Computed values

* (211)-oriented cubic GeTe₁₆Zn₁₅ surface [I-43m]: r2SCAN+rVV10 (remark: may be polar) E_surf 0.52 J/m²
* (21-32)-oriented hexagonal BMg₃Pt₅ surface [P6₃/mcm]: DFT (r2SCAN) (remark: perhaps lowered by a distortion) E_surf 1.13 J/m²
* (201)-oriented orthorhombic Al₂CaCu₂Li surface [Cmmm]: DFT (PBEsol) E_surf 1.10 J/m²
* (100)-oriented β-mercury tetraborate surface: DFT (r2SCAN) E_surf 0.93 J/m²
* (001)-oriented monoclinic Li₈Te₁₂Th₃Zr surface [P2]: DFT (r2SCAN) E_surf 0.23 J/m²
* (010)-oriented orthorhombic GaNi₄P surface [Pmc2₁], nonmagnetic calculation: DFT (r2SCAN) E_surf 1.63 J/m²
* (001)-oriented monoclinic Nb₉O₁₆Rb₄ surface [Cm]: DFT (r2SCAN) E_surf 0.22 J/m²
* Nb3RuPtB4 [Pmmn], (111) surface: DFT (PBEsol) E_surf 2.69 J/m²
* LaBiAl2O6 [R3], (01-12) surface: DFT (r2SCAN) E_surf 1.32 J/m²
* (118)-oriented tetragonal B₆C₃Ni₆TbY₂ surface [I4/mmm], nonmagnetic calculation: DFT (r2SCAN) E_surf 1.82 J/m²
* (01-18)-oriented 3R-niobium disulfide surface [R3m]: r2SCAN+rVV10 E_surf 0.67 J/m²
* MgAl3As3Te [P3m1], (0001) surface: r2SCAN+rVV10 (remark: may be polar) E_surf 0.70 J/m²
* (102)-oriented tetragonal LaOSbZn surface [P4/nmm]: r2SCAN+rVV10 E_surf 0.71 J/m²
* (100)-oriented cubic HfV₂₆ surface [Im-3m]: DFT (r2SCAN) E_surf 2.35 J/m²
* CoNi6N [R-3], (01-12) surface: DFT (r2SCAN) E_surf 2.19 J/m²
* (001)-oriented monoclinic CeI₂Te₂ surface [C2/m]: r2SCAN+rVV10 E_surf 0.11 J/m²
* (001)-oriented tetragonal Bi₂ClNaOS₂ surface [P4/nmm]: r2SCAN+rVV10 E_surf 0.26 J/m²
* (011)-oriented orthorhombic AsIrSi surface [Pmn2₁]: DFT (r2SCAN) E_surf 1.68 J/m²
* (012)-oriented orthorhombic MoNiPd surface [Pmmn], nonmagnetic calculation: DFT (r2SCAN) E_surf 2.40 J/m²
* (101)-oriented monoclinic AlCo₄Fe surface [C2/m]: DFT (r2SCAN) E_surf 2.38 J/m²
* (110)-oriented orthorhombic Br₂Cs₄PdTe₂ surface [Cmmm]: r2SCAN+rVV10 E_surf 0.27 J/m²
* (0001)-oriented trigonal CsN₄TaW surface [P-3]: r2SCAN+rVV10 (remark: may be polar) E_surf 0.61 J/m²
* (001)-oriented tetragonal Fe₃Mn₂Zn surface [P4/mmm]: DFT (r2SCAN) E_surf 1.54 J/m²
* (110)-oriented orthorhombic BaBeF₂H₂ surface [Pnma]: DFT (r2SCAN) E_surf 0.52 J/m²